Simulation summary

KTaO₃ perovskite, (111) film coherently strained by +2% in plane, Cm space group by PBEsol (remark: not checked against measurements) -> lowest zone-center optical phonon frequency of the 20-atom cell without LO-TO splitting 56 cm-1, maximum zone-center optical frequency ω_max for the 20-atom cell excluding LO-TO splitting 888 cm-1
rock-salt MgO:Sc with 2 Sc_Mg and 1 Mg vacancy in 16 formula units, energetically lowest arrangement found, zero-stress geometry, Fmm2 (No. 42) by PBEsol (remark: not checked against measurements) -> lowest zone-center optical phonon frequency of the 31-atom cell without LO-TO splitting 200 cm-1, maximum zone-center optical frequency ω_max for the 31-atom cell excluding LO-TO splitting 635 cm-1